Formula, Case, Theory, Remark, Result
anatase-phase TiO2 with 1 Mg substituted for Ti and 1 O atom removed in a cell of 16 formula units, "lowest arrangement found, stress-free, space group Pm, the ideal anatase cell's axes a ≤ b, single domain at 0 K and fixed strain", r²SCAN+rVV10 with PBEsol's Born charges and ε∞, "this method missed its lab check; the cell is polar, so this may be a frozen ferroelectric's response", average total (electronic + ionic) dielectric constant 43.3; static dielectric constant along a 51.8; static dielectric constant along b 54.5; static permittivity ε_c 23.5
tetragonal (P42/nmc) HfO2 with N on 3.12% of the anion sites and F on 3.12% of the anion sites, fully relaxed Hf32O60N2F2 supercell, r2SCAN, "the same calculation in r2SCAN+rVV10 missed its lab check; the tetragonal cell is distorted, and is tetragonal only on average", direction-averaged clamped-strain static permittivity 29.0; smallest principal component of the clamped static dielectric tensor 19.1; intermediate principal clamped static permittivity ε^S 32.0; highest principal static relative permittivity at constant strain 35.7